Computed values

Task: estimate the r²SCAN result for the silver phosphide Ag3P11 (Cm, #8).
Answer: formation enthalpy -0.06 eV atom⁻¹

Q: What does r²SCAN give for alpha-boron suboxide (pressurized to 6 GPa) (remark: without LO-TO splitting)?
A: The highest optical phonon frequency at Γ is 1196 1/cm.